Simulation summary

formula, space group, functional, screening wavenumber [Å⁻¹]
BaWN₃, P2₁/c, a fit to the RPA's screening (on r2SCAN's bands), 1.31
Na₂Sn₄O₉, P3̄c1, a fit to the RPA's screening (on r2SCAN's bands), 1.38
HfO₂ (hafnium oxide), Pbcn, a fit to the RPA's screening (on r2SCAN's bands), 1.47
coesite (silica), -, a fit to the RPA's screening (on r2SCAN's bands), 1.43